DFT-PBE gives the Ag2GeO3 (100) surface (Pmmn) (film thickness 4.6 Å) a calculated bandgap energy of 0.00 eV. In experiments on bulk Ag2GeO3 (phase not stated), the band gap is 1.8 eV.
DFT-PBE predicts that the ScInN2 (110) surface (P4/mmm) (film thickness 9.1 Å) (remark: doubtful: it includes the strain energy of another functional's geometry) has a specific surface energy of 0.79 J/m^2.